Simulation summary

DFT-PBEsol gives GeSnSTe [R3m] (remark: doubtful: the gap is so narrow that the bands may be inverted) an effective mass of electrons of 0.11 mₑ. WC predicts that SrSnSe₂ [P4/mmm, tetragonal] has a ΔEf of -1.27 eV atom⁻¹.